Compound & System & Theory & Remark & log base 10 of the number of barrier crossings per second per open site from the gas at 25 °C and 1 Torr & log base 10 of the number of barrier crossings per second per open site from the gas at 250 °C and 1 Torr & log base 10 of the number of barrier crossings per second per open site from the gas at 600 °C and 1 Torr & log10 of the rate constant in s⁻¹ for reaction from the adsorbed state at 25 °C \\
\hline
H-terminated Si(111) (one H per surface Si atom) & etch step (*Si)SiH(OH)2 + HF(g) → *SiH + SiHF(OH)2(g) (HF breaking the last Si-Si back bond), A_cell = 1.15 nm² & transition-state theory on RPBE//r2SCAN+rVV10 & r2SCAN+rVV10 missed its lab check on barriers & -19.8 & -10.4 & -5.3 & -12.3 \\